First-principles data

At the r2SCAN on r2SCAN+rVV10 geometries level, a surface Ta atom (bonded to H and 10 Ta, and to C and Ga of the adsorbate; 0.1 Å above the adsorbate-free surface's top heavy atom) beside reacted GaMe3 (split into CH3Ga (on Ta) and 2 × CH3 (on Ta)) on clean Ta(110) surface (θ = 0.81 nm⁻²) (remark: other products may be lower) shows a Bader charge of Ta (ground state) of 0.19 e and a Bader charge of Ta (with the core hole, counting its charge) of -0.54 e. At the r2SCAN on r2SCAN+rVV10 geometries level, a Ta atom (bonded to 5 F, and to Mo of the surface) of intact adsorbed TaF5 on clean Mo(110) surface (θ = 0.89 nm⁻²) (remark: partly dissociated, with a bond stretched by over 18%) shows a Bader charge of Ta (ground state) of 2.23 e, a Bader charge of Ta (with the core hole, counting its charge) of 1.79 e and an adsorbate's gain of Bader electrons with the core hole (which overstates the charge transfer) of 1.26. At the r²SCAN level, vacancy-assisted Ta migration in W$_{2}$C (P$\bar{3}$1m) (substitutional on the W site, paired with V_W) shows a Bader charge of Ta (in the lowest state) of 1.40 e, a magnetic moment of Ta (in the lowest state) of 0 μB, a relaxation volume (in the lowest state) of -2.2 Å³ and a shortest Ta-C distance (in the lowest state) of 2.13 Å. According to r2SCAN on r2SCAN+rVV10 geometries, a surface Ta atom (bonded to 5 N, and to Cl of the adsorbate; 0.5 Å below the adsorbate-free surface's top heavy atom; one of 2 alike) beside reacted SOCl2 (split into OS (on Ta) and 2 × Cl (on Ta)) on distorted cubic TaN(100) without adsorbates (θ = 0.65 nm⁻²) (remark: the thin slab distorts; the surface is metastable, as it has a lower form; other products may be lower) has a Bader charge of Ta (ground state) of 2.06 e, a Bader charge of Ta (with the core hole, counting its charge) of 1.56 e and a range of the initial-state Ta 4f7/2 shifts over the like atoms (highest less lowest) of 0.09 eV. According to r²SCAN, interstitial Ta in HfC (Fm$\bar{3}$m) has a Bader charge of Ta of 1.30 e, a magnetic moment of Ta of 0 μB, a relaxation volume of 29.2 Å³, a shortest Ta-C distance of 2.01 Å and a shortest Ta-Hf distance of 2.48 Å. At the r²SCAN level, interstitial Ta in amorphous InGaZnO$_{4}$ (q = +5, average of the lowest-energy sites of the cells) (remark: a learned potential made the glass) shows a Bader charge of Ta of 3.04 e and a net spin moment of 0.0 μB. According to r²SCAN, Ta substituting for Ir in AlIr (Pm$\bar{3}$m) has a Bader charge of Ta of -0.52 e, a magnetic moment of Ta of 1.24 μB, a relaxation volume of 6.1 Å³, a shortest Ta-Al distance of 2.64 Å and a shortest Ta-Ir distance of 3.01 Å.